{"compound": "ErNi2Si2", "space_group": "I4/mmm", "method": "r2SCAN", "L* (CIELAB colour)": 71, "color coordinate a*": 7, "b* coordinate in CIELAB colour space": 5, "metric chroma C*ab": 9}